Compound & System & Functional & r(Y–Cl) (newly formed bond, product) [Å] \\
\hline
bare bixbyite Y2O3(111) & etch step *YCl + HCl(g) → *YCl-Cl + H (on 1 O) (HCl splitting its H-Cl bond; once the site has reacted with 1 HCl), 1.94 nm² cell & r2SCAN+rVV10 & 2.75 \\